Computed values

| compound | space group | case | functional | remark | result |
|---|---|---|---|---|---|
| PbBr3 | C2/m | +2.25% shear strain between [100] and [010] | r2SCAN+rVV10 | - | min. optical phonon freq. at Γ (imag. as negative) 27.59 cm-1 |
| Zr2V2CN3 | Pm, no. 6 | - | PBEsol | - | min. optical phonon freq. at Γ (imag. as negative) 142.9 cm-1 |
| Mn3Mg2STe4 | R3m, no. 160 | - | SevenNet-l3i5 (machine-learned potential) | not the ground state | min. optical phonon freq. at Γ (imag. as negative) 25.60 cm-1 |
| Mg2La2Pd | I4/mmm, no. 139 | under biaxial strain of +1.5% in the (001) plane | HSE06 | - | min. optical phonon freq. at Γ (imag. as negative) 48.82 cm-1 |
| wurtzite-stannite MgCu2SiS4 | - | under biaxial strain of -1.2% in the (010) plane | PBEsol | - | min. optical phonon freq. at Γ (imag. as negative) 55.94 cm-1; mean clamped-ion dielectric constant 6.917; directionally averaged long-wavelength refractive index 2.630 |
| ordered Ru2Ge0.5Si0.5 | P4/mmm, no. 123 | - | r2SCAN | - | min. optical phonon freq. at Γ (imag. as negative) 100.4 cm-1 |
| K3AgZn2Se4 | Cm, no. 8 | - | r2SCAN | - | min. optical phonon freq. at Γ (imag. as negative) 37.45 cm-1; mean clamped-ion dielectric constant 4.925; directionally averaged long-wavelength refractive index 2.219 |
| ordered Mg0.5Cd0.25Zn0.25Te | Cm, no. 8 | uniaxial strain ∥ [010]: +1.5%, transverse dimensions constant | PBEsol | - | min. optical phonon freq. at Γ (imag. as negative) 34.02 cm-1; mean clamped-ion dielectric constant 7.024; directionally averaged long-wavelength refractive index 2.650 |